formula & space group & case & functional & remark & enthalpy of formation [eV per atom] \\
\hline
monoclinic O4 Sn3 & No. 14 & - & r2SCAN+rVV10 & - & -1.7 \\
monoclinic Bi1 Sb1 Se1 Te2 & No. 8 & freestanding sheet, 1L & r2SCAN+D4 & doubtful: it includes the strain energy of another functional's geometry & -0.2 \\
tetragonal Cr1 O4 Pd1 & No. 109 & - & DFT (PBEsol) & - & -1.2 \\
rhombohedral Al3 As4 Ga2 P1 & No. 160 & - & r2SCAN+rVV10 & - & -0.6 \\